Relaxed structures from a DFT study of P on Si's site next to Sn on Si's site in SiO2 (P3221)

They can include metastable forms and reference structures, such as a clean host or a free molecule. Learned potentials proposed many of the starting structures, and made any amorphous part.

A periodic cell (O96PSi46Sn, charge -1), relaxed in HSE06:
144
Lattice="-12.2981 4.2602 0 -2.4596 -12.7805 0 7.3788 4.2602 10.8321" pbc="T T T"
Si -6.145 -10.554 0.029
Si -8.579 2.213 0.015
Si -8.322 -6.251 0.058
Si -6.117 -2.029 0.058
O -2.075 -6.135 0.451
O -6.753 -6.032 0.451
O -7.126 2.5 0.639
O -4.722 -10.291 0.724
O -9.494 -1.694 0.661
O -4.66 -1.741 0.679
O -12.002 2.563 0.657
O -2.209 -10.949 0.987
O -2.173 -2.425 1.109
O -7.103 -2.536 1.229
O -11.943 -2.412 1.165
O -9.587 1.723 1.167
O -4.701 1.7 1.152
Sn -11.072 -6.771 1.337
O -4.446 -6.759 1.256
O -9.014 -6.745 1.384
Si -1.143 -6.525 1.716
Si -3.626 -10.761 1.79
Si -5.959 -6.505 1.778
Si -3.607 -2.215 1.798
Si -11.029 2.001 1.828
Si -6.129 2.034 1.816
Si -8.574 -2.274 1.856
O -1.684 -7.854 2.43
O 0.707 -3.666 2.373
O -6.487 -7.863 2.466
O -9.189 -3.613 2.471
O -4.088 -3.595 2.46
O -1.579 0.619 2.46
O -6.675 0.684 2.489
O -8.826 4.418 2.598
O -1.216 -5.348 2.828
O -3.487 -9.657 2.939
O -11.067 -5.512 2.936
O -5.971 -5.346 2.91
O -5.951 3.167 2.933
O -8.468 -1.145 3.005
O -3.505 -1.096 2.951
O 1.309 -1.236 3.066
Si -10.182 -4.369 3.53
Si -0.237 -4.278 3.524
Si -7.483 -8.475 3.583
Si -2.569 -8.506 3.597
Si -5.034 -4.236 3.596
Si -7.566 0.013 3.646
Si -2.548 0.015 3.61
Si -9.943 4.136 3.659
O -11.215 -3.251 4.133
O -1.12 -3.123 4.217
O 1.432 1.126 4.156
O -3.49 1.155 4.236
O -8.394 -7.355 4.267
O -3.54 -7.421 4.291
O -5.946 -3.102 4.286
O -8.52 1.112 4.334
O -1.639 -9.154 4.735
O 0.666 -4.967 4.665
O -9.201 -4.88 4.744
O -4.094 -4.89 4.729
O -6.568 -0.593 4.762
O -1.646 -0.626 4.779
O -4.13 3.628 4.76
O -9.239 3.571 5.012
Si 1.166 -6.381 5.254
Si 1.334 2.22 5.329
Si -3.629 -6.269 5.412
Si -8.591 -6.218 5.378
Si -6.066 -1.969 5.428
Si -1.153 -2.029 5.4
Si -3.63 2.25 5.415
Si -8.592 2.207 5.518
O -9.585 -2.036 5.672
O -2.188 -6.053 6.091
O -7.156 -5.895 6.062
O 0.296 -1.83 6.063
O -4.642 -1.715 6.133
O -7.119 2.437 6.123
O -2.197 2.473 6.106
O 2.744 2.467 6.058
O -2.185 -2.524 6.538
O -4.658 1.705 6.541
O 0.289 1.726 6.465
O -4.688 -6.677 6.555
O 0.287 -6.738 6.568
O -7.129 -2.43 6.552
O -7.09 5.988 6.552
O 2.756 -2.581 6.703
Si -8.668 -2.183 6.971
Si -1.159 -6.519 7.241
Si -6.141 -6.413 7.198
Si -1.12 1.97 7.196
Si 3.766 2.005 7.206
Si 1.281 -2.276 7.259
Si -3.593 -2.222 7.252
Si -6.077 1.968 7.256
O 3.446 -5.009 7.693
O -4.166 4.976 7.844
O -1.639 -7.894 7.924
O 3.209 -7.694 7.886
O -4.139 -3.584 7.918
O 0.758 -3.645 7.905
O -1.571 0.593 7.89
O 3.25 0.669 7.938
O -6.607 0.621 7.992
O -1.025 3.102 8.34
O 3.883 3.183 8.305
O -1.114 -5.389 8.388
O -6.064 -5.286 8.358
O -3.435 -1.121 8.405
O 1.356 -1.103 8.362
O -5.954 3.131 8.361
Si 4.403 -4.263 8.738
Si 2.325 -8.46 8.987
Si -0.14 4.238 9.046
Si -5.037 4.281 9.009
Si -0.181 -4.259 9.055
Si -5.074 -4.225 9.052
Si -2.486 -0.01 9.082
Si 2.301 0 9.054
O 3.665 -3.153 9.624
O 1.348 -7.41 9.71
O 4.711 -5.562 9.677
O -1.066 -3.087 9.683
O 1.361 1.114 9.734
O -3.41 1.159 9.689
O -5.976 5.392 9.697
O -1.105 5.353 9.688
O -5.966 -3.071 9.764
O -4.061 3.65 10.121
O 5.763 3.666 10.094
O -4.188 -4.954 10.163
O 0.74 -4.915 10.207
O -1.548 -0.623 10.238
O 3.252 -0.649 10.187
O 0.748 3.604 10.23
P -6.42 -1.813 10.559
Si 3.782 -2.04 10.796
O -5.485 -0.726 10.814
Si -3.552 2.29 10.824
Si 6.245 2.301 10.802

A periodic cell (O96PSi46Sn, net moment 1 μB), relaxed in HSE06:
144
Lattice="-12.2981 4.2602 0 -2.4596 -12.7805 0 7.3788 4.2602 10.8321" pbc="T T T"
Si -6.025 -10.506 0.022
Si -8.476 -6.297 0.024
Si -11.014 -2.052 -0.001
Si -6.084 -1.993 0.013
Si -1.186 -2.002 0.021
Sn -13.603 -6.015 0.108
O -2.143 -6.08 0.586
O -7.001 -6.024 0.618
O -11.705 -5.862 0.578
O -12.007 2.45 0.608
O -7.091 2.529 0.619
O -4.564 -10.337 0.679
O -4.634 -1.774 0.676
O -9.584 -1.739 0.67
O -4.588 -6.831 1.101
O -9.395 -6.814 1.245
O -12.013 -2.58 1.155
O -7.107 -2.471 1.158
O -2.176 -2.45 1.216
O -9.541 1.779 1.169
O -4.619 1.836 1.157
O -2.225 -11.401 1.513
Si -6.033 -6.564 1.784
Si -1.164 -6.56 1.788
Si -10.888 -6.487 1.791
Si -3.65 -2.292 1.844
Si -8.554 -2.222 1.813
Si -11.008 2.007 1.787
Si -6.086 2.043 1.778
Si -3.677 -10.893 1.936
O -11.586 -7.834 2.349
O -6.564 -7.942 2.418
O -1.736 -7.922 2.431
O -4.126 -3.718 2.429
O -6.584 0.648 2.409
O -9.034 -3.609 2.465
O -11.506 0.624 2.45
O -1.983 0.614 2.536
O -1.083 -5.416 2.917
O 1.31 -1.108 2.917
O -3.61 -9.69 3.031
O -10.81 -5.453 3.041
O -5.952 -5.471 2.965
O -8.468 -1.09 2.962
O -6.032 3.148 2.951
O -3.681 -1.253 3.078
Si -10.073 4.34 3.498
Si -7.516 -8.523 3.587
Si -2.656 -8.538 3.617
Si -9.922 -4.261 3.64
Si -5.052 -4.307 3.616
Si -0.156 -4.275 3.584
Si -7.496 0.032 3.586
Si -2.788 -0.079 3.722
O -8.408 -7.353 4.234
O -5.989 -3.152 4.237
O -1.106 -3.149 4.228
O 1.317 1.188 4.225
O -3.562 -7.37 4.251
O -10.864 -3.128 4.289
O -8.386 1.189 4.265
O -3.731 1.015 4.423
O -9.122 3.717 4.639
O -6.542 -0.627 4.708
O -4.131 3.602 4.737
O -1.692 -9.106 4.778
O -4.149 -4.901 4.811
O 0.764 -4.902 4.752
O -8.956 -4.838 4.797
O -1.766 -0.676 4.815
Si -8.553 2.395 5.317
Si -8.497 -6.255 5.408
Si -3.63 -6.288 5.446
Si 1.303 -6.258 5.424
Si -1.193 -2.054 5.41
Si -6.041 -2.005 5.37
Si 1.276 2.28 5.403
Si -3.689 2.238 5.464
O -7.108 2.845 5.908
O 0.265 -1.778 6.03
O 2.733 2.504 6.048
O -7.057 -6.054 6.086
O -2.177 -6.032 6.09
O -4.607 -1.784 6.063
O -9.567 -1.69 6.119
O -2.236 2.436 6.113
O -7.084 -2.442 6.527
O 2.765 -2.366 6.501
O -7.088 6.035 6.53
O -4.627 -6.842 6.588
O 0.292 -6.782 6.56
O -2.164 -2.6 6.57
O 0.268 1.782 6.559
O -4.748 1.865 6.631
Si -6.224 2.242 7.095
Si -6.073 -6.579 7.25
Si -1.147 -6.517 7.232
Si -3.61 -2.319 7.224
Si -8.504 -2.203 7.208
Si 1.309 -2.21 7.173
Si -1.173 1.986 7.244
Si 3.768 2.041 7.19
O -7.092 0.889 7.457
O -4.144 -3.697 7.844
O -1.671 -7.883 7.894
O 3.294 -7.781 7.95
O 0.864 -3.6 7.858
O -1.624 0.596 7.911
O 3.265 0.679 7.886
O -4.202 4.833 7.882
O 1.367 -1.081 8.323
O 3.873 3.197 8.308
O -5.983 -5.482 8.41
O -1.001 -5.386 8.37
O 3.933 -5.269 8.36
O -3.486 -1.182 8.359
O -1.091 3.131 8.379
O -6.157 3.156 8.407
P -7.5 0.199 8.768
Si 2.326 -8.483 9.038
Si -5.118 -4.257 9.019
Si -0.063 -4.25 9.015
Si -2.572 -0.054 9.048
Si 2.313 0.023 9.005
Si -0.159 4.27 9.036
Si -5.141 4.246 9.055
O -6.098 -3.124 9.529
O -6.247 -0.129 9.498
O 3.846 -3.154 9.576
O 1.373 -7.375 9.701
O -1.016 -3.145 9.687
O -3.494 1.104 9.675
O 1.39 1.135 9.7
O -6.071 5.378 9.711
O -1.097 5.405 9.683
O 3.251 -0.674 10.127
O -4.17 -4.86 10.191
O 0.906 -4.862 10.155
O -1.643 -0.67 10.211
O -4.223 3.563 10.185
O 0.785 3.639 10.183
O 5.686 3.627 10.186
Si 3.779 -2.025 10.795
Si -1.178 6.548 10.824

A periodic cell (O96PSi46Sn, charge +1), relaxed in HSE06:
144
Lattice="-12.2981 4.2602 0 -2.4596 -12.7805 0 7.3788 4.2602 10.8321" pbc="T T T"
Sn -13.372 -6.251 0.028
Si -8.474 -6.276 0.027
Si -10.996 -2.048 0.006
Si -1.164 -1.989 0.009
O -4.59 -10.259 0.624
O -2.152 -6.069 0.572
O -6.999 -6.021 0.617
O -4.624 -1.775 0.637
O -12.008 2.525 0.645
O -7.094 2.536 0.63
O -11.662 -5.784 0.685
O -9.554 -1.787 0.661
O -4.592 -6.799 1.129
O -9.55 1.772 1.144
O -12.013 -2.554 1.153
O -7.079 -2.493 1.155
O -2.172 -2.475 1.172
O -4.617 1.848 1.162
O -9.379 -6.798 1.265
O -2.217 -11.1 1.414
Si -1.169 -6.551 1.775
Si -6.043 -6.536 1.807
Si -8.525 -2.251 1.813
Si -3.637 -2.271 1.813
Si -11.002 2.011 1.794
Si -6.086 2.048 1.789
Si -3.718 -10.767 1.889
Si -10.828 -6.485 1.887
O -1.714 -7.947 2.381
O -11.572 -7.83 2.376
O 0.768 -3.63 2.432
O -6.582 0.653 2.418
O -6.564 -7.913 2.454
O -4.131 -3.666 2.452
O -9.014 -3.631 2.481
O -1.87 0.658 2.474
O -1.102 -5.417 2.917
O 1.375 -1.12 2.942
O -3.662 -9.617 3.016
O -5.967 -5.424 2.969
O -3.625 -1.18 3.002
O -8.443 -1.118 2.959
O -6.033 3.158 2.957
O -10.771 -5.462 3.125
Si -7.531 -8.508 3.605
Si -2.639 -8.511 3.591
Si -5.061 -4.267 3.628
Si -0.174 -4.268 3.575
Si -7.497 0.024 3.584
Si -10.005 4.302 3.565
Si -9.887 -4.241 3.688
Si -2.719 -0.025 3.653
O -8.449 -7.342 4.229
O -3.503 -7.304 4.193
O -1.111 -3.133 4.225
O -8.428 1.159 4.247
O -10.848 -3.113 4.308
O -6.003 -3.124 4.268
O -3.659 1.08 4.347
O 1.362 1.155 4.251
O -1.7 -9.133 4.742
O 0.754 -4.889 4.739
O -6.545 -0.595 4.734
O -9.039 3.68 4.697
O -4.159 -4.871 4.82
O -8.921 -4.81 4.847
O -1.712 -0.633 4.752
O -4.177 3.619 4.783
Si -8.498 -6.256 5.42
Si -3.604 -6.261 5.414
Si 1.295 -6.232 5.43
Si -6.049 -1.974 5.396
Si -1.161 -2.006 5.379
Si -8.548 2.308 5.364
Si 1.278 2.274 5.407
Si -3.669 2.247 5.454
O 0.302 -1.748 5.998
O -7.107 2.595 6.04
O -7.04 -6.101 6.069
O -2.163 -6.006 6.077
O -4.609 -1.764 6.082
O -9.572 -1.653 6.122
O -2.217 2.469 6.098
O 2.728 2.522 6.059
O -4.593 -6.886 6.529
O 2.757 -2.452 6.534
O -7.089 6.037 6.54
O 0.296 -6.75 6.579
O -2.131 -2.5 6.567
O -7.086 -2.388 6.572
O -4.683 1.784 6.636
O 0.264 1.774 6.558
Si -6.035 -6.647 7.196
Si -1.156 -6.51 7.231
Si -3.584 -2.296 7.213
Si -8.532 -2.191 7.21
Si 1.294 -2.22 7.174
Si -1.177 1.993 7.239
Si 3.763 2.041 7.195
Si -6.133 2.112 7.205
O -4.064 -3.72 7.797
O 0.785 -3.595 7.839
O -6.766 0.697 7.807
O -1.675 -7.89 7.871
O 3.279 -7.777 7.943
O -1.669 0.603 7.894
O 3.26 0.671 7.875
O -4.146 4.779 7.855
O 1.374 -1.095 8.328
O 3.868 3.187 8.324
O -5.917 -5.542 8.355
O -1.06 -5.388 8.385
O 3.86 -5.27 8.403
O -3.524 -1.204 8.41
O -6.085 3.126 8.44
O -1.09 3.124 8.387
Si -5.034 -4.338 8.926
Si 2.316 -8.483 9.038
Si -0.126 -4.239 9.008
Si 2.295 0.039 8.997
P -7.598 0.135 8.96
Si -0.156 4.271 9.025
Si -2.589 -0.046 9.05
Si -5.08 4.242 9.056
O -6.067 -3.185 9.388
O 3.771 -3.064 9.549
O 1.364 -7.37 9.697
O -1.065 -3.127 9.692
O -3.546 1.087 9.682
O 1.36 1.162 9.657
O -5.986 5.406 9.689
O -1.087 5.426 9.656
O 0.855 -4.847 10.139
O -6.673 -0.323 10.069
O -4.163 -4.848 10.188
O -1.656 -0.651 10.22
O 3.222 -0.612 10.16
O -4.158 3.587 10.198
O 5.703 3.645 10.179
O 0.774 3.656 10.193
Si 1.315 -6.224 10.828
Si 3.748 -1.963 10.82
Si 1.295 2.273 10.827
Si -1.168 6.541 10.82

A periodic cell (O96PSi46Sn, net moment 1 μB), relaxed in HSE06:
144
Lattice="-12.2981 4.2602 0 -2.4596 -12.7805 0 7.3788 4.2602 10.8321" pbc="T T T"
Si -10.947 -1.982 0.008
Si -6.111 -2.014 0.007
Si -8.608 2.246 0.031
O -6.674 -6.007 0.396
O -2.045 -6.064 0.467
O -12.439 -5.642 0.475
O -4.705 -10.316 0.634
O -4.659 -1.739 0.649
O -9.507 -1.693 0.659
O -7.155 2.53 0.658
O -12.026 2.551 0.655
O -2.271 -11.11 0.978
O -2.188 -2.452 1.129
O -4.701 1.705 1.091
O -11.952 -2.455 1.179
O -7.098 -2.544 1.168
O -9.611 1.731 1.178
O -4.402 -6.708 1.264
O -8.864 -6.679 1.383
Sn -10.859 -6.75 1.474
Si -1.147 -6.515 1.737
Si -3.687 -10.805 1.766
Si -5.928 -6.486 1.758
Si -8.548 -2.267 1.826
Si -3.636 -2.231 1.79
Si -11.067 1.97 1.824
Si -6.114 2.034 1.788
O -6.462 -7.859 2.414
O -1.705 -7.883 2.37
O 0.679 -3.704 2.359
O -9.145 -3.616 2.446
O -4.122 -3.615 2.441
O -1.666 0.596 2.444
O -6.632 0.68 2.476
O -9.056 4.469 2.466
O -3.497 -9.68 2.882
O -1.201 -5.397 2.901
O -6.005 -5.347 2.903
O -5.936 3.188 2.889
O -10.993 -5.479 2.971
O -8.427 -1.156 2.987
O -3.558 -1.126 2.963
O 1.24 -1.283 3.084
Si -7.453 -8.464 3.541
Si -2.588 -8.524 3.552
Si -10.09 -4.322 3.566
Si -0.229 -4.291 3.555
Si -5.056 -4.244 3.592
Si -7.53 0.009 3.628
Si -2.605 -0.012 3.617
Si -10.056 4.125 3.647
O -3.55 -7.436 4.249
O -8.387 -7.347 4.213
O -11.08 -3.204 4.203
O -1.117 -3.135 4.237
O -3.527 1.144 4.242
O 1.349 1.103 4.184
O -5.953 -3.104 4.291
O -8.493 1.116 4.288
O -1.646 -9.162 4.687
O -9.107 -4.862 4.748
O -4.121 -4.914 4.72
O 0.708 -4.938 4.692
O -4.103 3.647 4.719
O -6.556 -0.593 4.769
O -1.675 -0.638 4.772
O -9.209 3.577 4.913
Si 1.222 -6.324 5.326
Si 1.31 2.231 5.336
Si -3.626 -6.291 5.384
Si -8.548 -6.236 5.363
Si -6.053 -1.97 5.431
Si -1.151 -2.025 5.405
Si -3.622 2.27 5.393
Si -8.578 2.214 5.463
O -9.567 -1.875 5.851
O -2.177 -6.06 6.04
O -7.11 -5.958 6.046
O 2.755 2.453 6.004
O 0.304 -1.799 6.055
O -4.624 -1.719 6.132
O -7.113 2.483 6.07
O -2.18 2.492 6.065
O -4.647 1.767 6.538
O 0.294 1.784 6.511
O -7.081 5.984 6.511
O -4.651 -6.726 6.552
O 0.288 -6.734 6.581
O 2.769 -2.595 6.643
O -2.164 -2.518 6.564
O -7.096 -2.438 6.573
Si -8.61 -2.233 7.082
Si -6.106 -6.472 7.19
Si -1.173 -6.507 7.219
Si 1.304 -2.278 7.229
Si -6.083 2.015 7.213
Si -1.138 2.016 7.199
Si 3.768 1.979 7.16
Si -3.584 -2.224 7.257
O 3.243 -7.83 7.85
O -1.67 -7.871 7.91
O 0.777 -3.658 7.856
O -4.139 -3.581 7.932
O -6.606 0.647 7.914
O -1.608 0.636 7.881
O 3.253 0.628 7.863
O -4.148 4.935 7.855
O 3.602 -5.235 8.096
O -6.041 -5.333 8.345
O -1.082 3.149 8.346
O 3.858 3.129 8.291
O -1.143 -5.357 8.352
O -3.44 -1.13 8.427
O 1.389 -1.131 8.359
O -5.992 3.145 8.353
Si 4.542 -4.205 8.865
Si 2.305 -8.516 8.966
Si -0.171 -4.254 9.006
Si -5.093 -4.245 9.031
Si 2.316 0.01 9.021
Si -5.053 4.271 9.013
Si -0.17 4.275 9.04
Si -2.491 0.003 9.072
O 1.341 -7.414 9.63
O 3.712 -3.069 9.617
O -6.066 -3.07 9.674
O -1.03 -3.067 9.659
O -3.45 1.116 9.727
O 1.374 1.147 9.663
O -5.986 5.392 9.689
O -1.119 5.412 9.682
O -7.067 -0.828 10.058
O -4.097 3.624 10.134
O 5.71 3.645 10.119
O -4.241 -4.89 10.224
O 0.743 -4.918 10.156
O -1.522 -0.603 10.215
O 3.27 -0.582 10.186
O 0.727 3.627 10.211
P -6.294 -1.958 10.722
Si 1.232 -6.306 10.789
Si -0.852 -1.95 10.825
Si 3.811 -1.963 10.802
Si 6.214 2.281 10.812

A periodic cell (O96PSi46Sn, charge -1), relaxed in HSE06:
144
Lattice="-12.2981 4.2602 0 -2.4596 -12.7805 0 7.3788 4.2602 10.8321" pbc="T T T"
Si -8.452 -6.32 0.042
Si -11.014 -2.065 0.017
Si -6.063 -2.002 0.035
Si -1.165 -2.004 0.023
Si -8.551 2.305 0.005
Si -5.983 -10.525 0.056
Sn -13.699 -5.802 0.14
O -11.689 -5.855 0.522
O -2.112 -6.087 0.624
O -6.972 -6.043 0.628
O -11.978 2.409 0.59
O -7.081 2.549 0.625
O -4.547 -10.4 0.745
O -4.62 -1.762 0.705
O -9.581 -1.713 0.674
O -4.557 -6.891 1.069
O -11.987 -2.572 1.204
O -7.103 -2.453 1.175
O -2.151 -2.417 1.235
O -9.515 1.794 1.2
O -4.619 1.831 1.159
O -9.38 -6.826 1.256
O -2.157 -11.432 1.582
Si -10.904 -6.471 1.734
Si -5.984 -6.592 1.769
Si -1.143 -6.555 1.833
Si -8.555 -2.199 1.819
Si -10.993 2.018 1.796
Si -6.079 2.056 1.782
Si -3.623 -2.28 1.863
Si -3.597 -10.935 1.979
O -11.602 -7.811 2.314
O -6.534 -7.953 2.423
O -4.074 -3.721 2.428
O -6.582 0.661 2.414
O -9.03 -3.588 2.469
O -11.468 0.634 2.477
O -1.71 -7.867 2.555
O -1.945 0.597 2.607
O -5.883 -5.491 2.944
O -1.07 -5.372 2.925
O 1.281 -1.09 2.912
O -10.808 -5.449 3.011
O -8.475 -1.064 2.965
O -6.015 3.16 2.957
O -3.582 -9.699 3.063
O -3.679 -1.253 3.102
Si -10.111 4.388 3.448
Si -7.497 -8.513 3.592
Si -9.933 -4.261 3.621
Si -5.009 -4.315 3.605
Si -0.137 -4.251 3.6
Si -7.493 0.049 3.595
Si -2.662 -8.538 3.674
Si -2.796 -0.076 3.76
O -8.374 -7.33 4.233
O -5.952 -3.154 4.202
O -1.084 -3.115 4.23
O 1.301 1.212 4.239
O -3.601 -7.397 4.321
O -10.877 -3.126 4.27
O -8.362 1.217 4.276
O -3.757 1.024 4.428
O -9.137 3.759 4.57
O -6.543 -0.64 4.7
O -4.117 3.615 4.747
O -4.126 -4.9 4.818
O 0.762 -4.896 4.776
O -8.97 -4.832 4.789
O -1.706 -9.092 4.853
O -1.833 -0.683 4.899
Si -8.566 2.462 5.281
Si 1.304 -6.267 5.42
Si -8.496 -6.239 5.41
Si -1.239 -2.07 5.449
Si -6.035 -2.022 5.353
Si 1.263 2.278 5.434
Si -3.638 -6.284 5.487
Si -3.719 2.239 5.477
O -7.129 2.977 5.853
O -7.067 -6.025 6.11
O -2.178 -6.034 6.12
O -4.621 -1.785 6.075
O 0.19 -1.766 6.107
O -9.562 -1.712 6.103
O 2.719 2.492 6.086
O -2.274 2.413 6.155
O 2.707 -2.28 6.432
O -7.094 -2.512 6.466
O -7.091 6.042 6.524
O -4.641 -6.785 6.647
O 0.294 -6.804 6.551
O -2.218 -2.696 6.558
O 0.25 1.767 6.579
O -4.82 1.88 6.603
Si -6.296 2.297 7.043
Si -1.131 -6.522 7.244
Si -3.641 -2.347 7.243
Si -8.484 -2.213 7.188
Si 1.297 -2.191 7.185
Si 3.774 2.037 7.209
Si -6.098 -6.538 7.296
O -7.306 1.03 7.306
Si -1.187 1.979 7.268
O -1.662 -7.88 7.917
O 3.294 -7.778 7.943
O -4.219 -3.697 7.871
O 0.915 -3.6 7.878
O 3.288 0.673 7.915
O -4.214 4.854 7.9
O -1.611 0.596 7.953
O 3.996 -5.259 8.284
O 1.374 -1.078 8.347
O 3.89 3.193 8.324
O -0.945 -5.395 8.378
O -3.425 -1.213 8.357
O -1.094 3.144 8.385
O -6.19 3.182 8.375
O -6.043 -5.457 8.468
P -7.389 0.211 8.623
Si 2.35 -8.482 9.045
Si -0.007 -4.264 9.035
O -6.002 -0.051 9.013
Si 2.353 -0.009 9.034
Si -5.186 -4.21 9.086
Si -2.557 -0.081 9.079
Si -5.161 4.235 9.053
Si -0.153 4.267 9.052
O 4.001 -3.23 9.591
O -6.134 -3.088 9.62
O 1.395 -7.388 9.724
O -0.973 -3.17 9.706
O -3.464 1.077 9.72
O -6.089 5.357 9.732
O -1.081 5.395 9.719
O 1.442 1.096 9.759
O 3.302 -0.752 10.109
O -4.179 -4.864 10.193
O 0.963 -4.879 10.172
O -1.6 -0.69 10.223
O -4.247 3.525 10.17
O 0.805 3.612 10.174
O 5.719 3.62 10.179
Si 3.847 -2.105 10.778
